| compound | space group | system | functional | remark | result |
|---|---|---|---|---|---|
| P42/nmc tetragonal Hf$_{0.5}$Zr$_{0.5}$O$_2$, Bi on 12.5% of cation sites, compensating O vacancies on 3.12% of O sites | - | stress-free, Hf$_{14}$Zr$_{14}$Bi$_4$O$_{62}$ SQS supercell, one configuration | DFT-PBEsol | not checked against measurements; the tetragonal cell is distorted, and is tetragonal only on average | mean optical permittivity 5.61 |
| SiO$_2$/Si(110) | - | Si atom (bonded to 2 O at 1.64 to 1.67 Å and 2 Si at 2.33 to 2.38 Å; 2.4 Å from the defect's centre; 0.8 Å into the Si from the interface) at a Si vacancy (charge -1; spin moment 1 μB; 1.0 Å into the Si from the interface) in a stack | PBEsol ΔSCF on HSE06 geometries | atoms' shifts narrowly missed their lab check; one small model of the interface; the frozen core made Si's shifts 12% too large in test molecules | initial-state part of the Si 2p shift (relative to the same atom without the defect) 0.42 eV; final-state (screening) part of the Si 2p shift (relative to the same atom without the defect) 0.25 eV |
| beta-gallium oxide | No. 12 | O–Zr complex (O$_{\mathrm{i}}$–Zr$_{\mathrm{Ga}}$), charge +1, at a 6-fold site of Ga and a 3-fold site of O, C1 symmetry, atom: the defect's O, with 1 O, 1 Ga and 1 Zr as neighbours | DFT-r2SCAN | the structure may be metastable in r2SCAN | single-atom (Einstein) wavenumber (stiffest axis, with all other atoms held) 566 cm-1; single-atom (Einstein) wavenumber (middle axis, with all other atoms held) 459 cm-1; single-atom (Einstein) wavenumber (softest axis, with all other atoms held) 313 cm-1; single-atom (Einstein) wavenumber (stiffest axis, with all other atoms held, 80-site cell, one k-point) 569 cm-1 |
| gas-phase reaction Te(OMe)2 → Te(OMe) + OMe | - | - | a collision-limit estimate on ωB97M(2)//PBE0-D3(BJ) | not checked against measurements | log10 of an upper bound on the high-pressure rate constant in s⁻¹ (200 °C) -7.7; log10 of an upper bound on the high-pressure rate constant in s⁻¹ (300 °C) -3.1; log10 of an upper bound on the high-pressure rate constant in s⁻¹ (400 °C) 0.1 |
| a-ZrO$_2$ | - | one H2 molecule, diffusion bottleneck of a single cell, in an Zr4O4 ring, centered 0.8 Å from the closest atom of the guest-free glass, closest contact d(H–O) = 1.92 Å | r2SCAN on r2SCAN+rVV10 geometries | not checked against measurements; a learned potential made the glass; bonds of the glass change; for the intact gas, which may also react with the glass | barrier to permeation (highest point of the easiest path through the glass, relative to the free gas) 2.15 eV; barrier to diffusion (highest point of the easiest path through the glass, relative to the lowest site) 1.96 eV |
| bare Ru(0001) | - | reaction [C6H5N]H* + AlEt3 → [C6H5N]AlEt2* + C2H6 (AlEt3 = triethylaluminium) at a full inhibitor layer of aniline (bound by aniline → C6H6N* + ½ H2; 1.9 per nm²), 1.57 nm² cell, gas at 10 Pa | transition-state theory on rev-vdW-DF2//r2SCAN+rVV10 | not checked against measurements; a higher saddle may lie on the way; with estimated vibrations | log10 of the rate constant of the reaction from the adsorbed state in s⁻¹ (250 °C) 2.9 |
| V_O with added F near the a-SiO$_2$/a-InGaZnO$_4$ interface (model 2) | - | 1.7 Å deep in a-SiO$_2$, measured from interface 1 | DFT-HSE06 | one site in one model; includes a wider rearrangement of the stack; a nearby site is lower; a lower state of another sort isn't counted; not checked against measurements | binding energy (positive if bound) relative to interstitial F 5.4 Å into the amorphous SiO2 (Fermi level at the VBM of amorphous InGaZnO4) 2.61 eV; binding energy (positive if bound) relative to interstitial F 5.4 Å into the amorphous SiO2 (Fermi level at mid-gap of amorphous InGaZnO4) 3.92 eV |
| reaction of Ir(CH$_2$CHCH$_2$)$_3$(g) with 9 O$_2$(g) to give Ir(s), 9 CO$_2$(g) and 15/2 H$_2$(g) | - | - | RPBE//rev-vdW-DF2 | this method missed its lab check, putting depositions too far uphill | electronic reaction energy -36.08 eV; reaction free energy with each gas at 1 bar (200 °C) -40.60 eV; reaction free energy with each gas at 1 bar (300 °C) -41.32 eV; reaction free energy with each gas at 1 bar (400 °C) -42.06 eV |
| reaction Hf(OH)$_3$-OHf(OH)$_3$ + CH3COOH (aq, Hf-O cleavage, HfO$_2$ cluster model) | - | with 3 extra explicit water molecules and 1 M etchant, route where the new group first attaches to the metal | LC-ωPBE-D3(BJ)/SMD//B3LYP-D4 | this method missed its lab check; the metal has fewer neighbors than in many solids, so may react far more easily than its film; the metal may hold too few waters; ωB97M-V's barriers on metals are below measured ones; forms with a further bridge, which can be much lower, were left out | Gibbs energy barrier at 25 °C (largest rise from the reactants or any minimum reached first) 54.3 kJ/mol; log10 of the Eyring rate per bond in s⁻¹ (25 °C, 1 mol/L of etchant) 3.3 |
| Sc_Al–V_N complex at the 180° (11-20) domain wall in wurtzite AlN | - | armchair inversion domain boundary, charge state +1, defect pair at (0.333, 0.667, 0) and (0.333, 0.667, -0.5) in the nonpolar parent cell, wall area 107 Å² per pair, wall kept planar during motion | PBEsol on r2SCAN+rVV10 geometries | not checked against measurements; uncorrected for its images' field, which can attract the wall | barrier for the wall to step through the defect (easier direction) 1.489 eV; barrier for the wall to step through the defect (harder direction) 1.502 eV; highest overall climb for the wall to pass the defect (easier direction) 2.083 eV; highest overall climb for the wall to pass the defect (harder direction) 2.287 eV |
| one Cl-for-Al substitution 5.3 Å deep in Al$_3$Ta(110) with Al termination | - | - | RPBE on rescaled rev-vdW-DF2 geometries | the same calculation in rev-vdW-DF2 missed its lab check on pure metals | substitution energy (Cl taken from gaseous HCl minus ½ H2, Al returned to solid Al) 4.22 eV |
| gas-phase reaction IrF4 → IrF3 + F | - | - | rev-vdW-DF2//PBE0-D3(BJ) | not checked against measurements | reaction enthalpy at 298 K 434.0 kJ/mol |
| alpha-quartz silica | - | Fe-on-Si substitution (Fe$_{\mathrm{Si}}$), charge +1, spin 3/2, about C2 symmetry, nucleus: O with 2 Si at 1.60 to 1.63 Å, 4.22 Å from the atom with the most spin, mean of 2 alike, the higher in isotropic coupling's size of 2 such | PBEsol on HSE06 geometries | - | isotropic ¹⁷O hyperfine coupling a 0.10 MHz; axial ¹⁷O hyperfine coupling b (A∥ = a + 2b) 0.42 MHz; quadrupole coupling eQVzz/h of ¹⁷O -5.15 MHz; net spin on the atom (in its Voronoi cell) -0.005 electrons |
| polar orthorhombic (Pca21) HfO2 with Ca on 3.12% of the cation sites, compensating vacancies on 1.56% of the O sites and uncompensated vacancies on 1.56% of the O sites | - | stress-free, one quasi-random Hf31CaO62 cell, uniform polarization reversal with oxygen crossing the cation planes, through Pbcm | DFT-r2SCAN | not checked against measurements | switching barrier 176.6 meV per formula unit; energy of the reversed state relative to the start, with the dopants left in place 8.8 meV per formula unit; spontaneous polarization (half the charge switched along c) 67.7 μC/cm² |
| bare TiN(100) surface | - | reaction Mo(NtBu)2(NMe2)2 → Mo(NtBu)2(NMe2)* + NMe2* (Mo(NtBu)2(NMe2)2 = bis(tert-butylimido)bis(dimethylamido)molybdenum) at a full inhibitor layer of acetic acid (bound by AcOH → C2H3O2* + ½ H2; 5.6 per nm²), 1.78 nm² surface unit cell, gas-phase pressure of 10 Pa | transition-state theory on optB88-vdW//r2SCAN+rVV10 | not checked against measurements; a higher saddle may lie on the way; a surface atom is drawn up, over an unknown barrier; from a constrained structure, not a true saddle; its electronic state is in doubt; the inhibitors move aside, over an unknown barrier; with estimated vibrations | log10 of the rate constant of the reaction from the adsorbed state in s⁻¹ (250 °C) -24.6 |
| P21/c Hf$_{0.5}$Zr$_{0.5}$O$_2$ co-doped with 3.12% Gd and 3.12% Sc on the cation sublattice, charge-compensated by vacancies on 1.56% of O sites | - | stress-free, Hf$_{15}$Zr$_{15}$GdScO$_{63}$ SQS supercell, one configuration | r2SCAN+rVV10 | - | effective coordination number of Gd 6.7; mean bond length of Gd 2.279 Å; effective coordination number of Hf 6.7; mean bond length of Hf 2.127 Å; effective coordination number of Zr 6.6; mean bond length of Zr 2.138 Å |